First-principles data

With HSE06 hybrid DFT, we obtain for AsTeO4F (P4/n) a calculated bandgap energy of 4.92 eV.
Calculations on magnesium tetrahydroaluminate (No. 3) (spin-paired calculation) with vdW-DF-cx yield a calculated bandgap energy of 2.54 eV.
Calculations on BaYO(BO3) (No. 187) with DD-r2SCANH with spin-orbit coupling yield a calculated bandgap energy of 6.99 eV.
With HSE06 hybrid DFT, we obtain for ThI2F2 (I-42d) a calculated bandgap energy of 4.11 eV.
With r2SCAN meta-GGA, we obtain for BaGd2O4 (No. 227) a calculated bandgap energy of 3.48 eV.
Calculations on MgMn3NCl5 (P21/m) with r2SCAN+U+rVV10 yield a calculated bandgap energy of 2.23 eV.
Calculations on LiBaBr3 (Pnma) with HSEsol yield a calculated bandgap energy of 4.71 eV.
Calculations on Ba2OTe (No. 129) with HSE06 hybrid DFT yield a calculated bandgap energy of 2.61 eV. Experimentally, it has an optical gap of 3.0 eV (approximate value).
With r2SCAN meta-GGA, we obtain for Na3FeAgH6 (No. 166) a calculated bandgap energy of 1.50 eV.
Calculations on MgAlF5·2H2O (Imma) with GW (G0W0@r2SCAN) yield a calculated bandgap energy of 11.18 eV.
Calculations on Ca2PN3 (No. 36) with HSE06 hybrid DFT yield a calculated bandgap energy of 3.61 eV.
Calculations on Be2CrO4H (P-3m1) with HSE06 hybrid DFT yield a calculated bandgap energy of 5.33 eV.
Calculations on Cs2Ge5 (P63/mmc) with r2SCAN meta-GGA yield a calculated bandgap energy of 1.90 eV.
With HSE06 hybrid DFT, we obtain for scheelite-type thorium germanate a calculated bandgap energy of 6.02 eV.
With r2SCAN+U, we obtain for CsCrF3 (P4/mmm) a calculated bandgap energy of 1.28 eV.
With GGA-PBE, we obtain for PtB3 (I4/mmm) a calculated bandgap energy of 0.00 eV.
Calculations on CaMn2O4 (No. 88) with r2SCAN+U+rVV10 yield a calculated bandgap energy of 2.76 eV.
Calculations on Zn2BeMoN4 (No. 33) with HSE06 hybrid DFT yield a calculated bandgap energy of 3.42 eV.
With GW (G0W0@HSE06), we obtain for K3Sn2HO3 (No. 164) (start: HSE06) a calculated bandgap energy of 3.68 eV.
With HSE06 hybrid DFT, we obtain for Sr2ScVO6 (No. 225) a calculated bandgap energy of 2.67 eV.
Calculations on vanadyl dibromide (No. 44) with r2SCAN+D4 yield a calculated bandgap energy of 1.51 eV.
With HSE06 hybrid DFT, we obtain for Ta3TeI7 (No. 156) a calculated bandgap energy of 1.14 eV.
Calculations on LiMg2AlF8 (No. 149) with r2SCAN meta-GGA yield a calculated bandgap energy of 8.69 eV.
Calculations on lithium fluoroborate (No. 63) (start: r²SCAN) with GW (G0W0@r2SCAN) yield a calculated bandgap energy of 14.57 eV.
Calculations on BaYFe2O6 (No. 7) with r2SCAN meta-GGA yield a calculated bandgap energy of 0.46 eV.
Calculations on iodide of Millon's base (Hg2NI) with HSE06 hybrid DFT yield a calculated bandgap energy of 1.58 eV.
Calculations on SrBiO2Br (No. 63) with HSE06 hybrid DFT yield a calculated bandgap energy of 4.24 eV.
With HSE06 hybrid DFT, we obtain for NaLi3Cl4 (I-42m) a calculated bandgap energy of 6.89 eV.
With HSE06 hybrid DFT, we obtain for AgInSnS4 (No. 74) a calculated bandgap energy of 1.49 eV.
Calculations on Mg2SbN3 (P42/mnm) with HSE06 hybrid DFT yield a calculated bandgap energy of 2.68 eV.
With r2SCAN meta-GGA, we obtain for La2MgMnNi8 (P-4m2) a calculated bandgap energy of 0.00 eV.
Calculations on TiMn2Pd3Sb3 (No. 44) with r2SCAN+rVV10 yield a calculated bandgap energy of 0.00 eV.